Simulation summary

orthorhombic Cs2LiMnO4 (space group Cmc21), fluorine dopant on an oxygen site (site 2 of 3), site fraction 1/16
functional: PBEsol
net spin magnetization integrated over the cell: 9 Bohr magnetons
largest local spin magnetic moment μ_spin: 2.180 Bohr magnetons

orthorhombic NaSrRu2O6 (space group Pmc21), neutral vacancy on the strontium sublattice, 40-atom supercell
functional: r2SCAN
average outward movement of the atoms coordinating the defect site: 0.057 Å
largest displacement of a host atom: 0.273 Å

orthorhombic V2Cr2GaSe8 (space group Imm2), (110) slab, 15.1 Å thick
functional: vdW-DF-C09
density of states within about 0.2 eV of the Fermi energy: 0.304 states/eV per atom
DOS spin polarization near EF: 90.69 %
largest local spin magnetic moment μ_spin: 2.902 Bohr magnetons

tetragonal Ba2PdZn3Ga4 (space group P-4m2), neutral vacancy on the gallium sublattice (site 1 of 3), supercell size: 30 atoms, reference: pure elements
functional: SevenNet-l3i5 (machine-learned potential)
defect formation energy: 0.87 eV

tetragonal Y2Ag2Sn (space group P4/mbm)
functional: PBEsol
elastic constant C33: 105.3 GPa
elastic constant C44: 45.35 GPa
νH: 0.305
longitudinal wave speed cL in a polycrystal: 4.120 km/s
transverse elastic wave velocity in the polycrystal: 2.184 km/s
elastic-constant Debye temperature TD: 255.8 K

cubic Ti3AuC (space group Pm-3m), oxygen dopant on a carbon site, site fraction 1/8
functional: r2SCAN
remark: doubtful
ΔE_sub: -3.56 eV

orthorhombic CaMg2S3 (space group Immm), (010) slab, 8.1 Å thick
functional: r2SCAN
calculated energy band gap: 3.77 eV

tetragonal Ca2LaZn3 (space group P4/mmm)
functional: PBEsol
lowest zone-center optical phonon frequency (negative if imaginary): 70.56 1/cm

trigonal TiMoSi (space group P31m)
functional: HSE06
density of states within about 0.4 eV of the Fermi energy: 0.562 states/eV per atom

Au5Ga2SnPb (space group Cm)
functional: r2SCAN
density of states within about 0.4 eV of the Fermi energy: 0.331 states/eV per atom
formation energy referenced to the P-1 phases of Au5Ga2Sn2 and Au5Ga2Pb2: 2.493 meV per atom

tetragonal RuPtNi2Al4 (space group P4mm), (110) slab, 6.4 Å thick
functional: r²SCAN+rVV10
density of states within about 0.2 eV of the Fermi energy: 0.407 states/eV per atom

AlB2-type TiB2 (space group P6/mmm), platinum dopant on a titanium site, site fraction 1/8
functional: OFR2
remark: doubtful: it includes the strain energy of another functional's geometry
ΔE_sub: 5.35 eV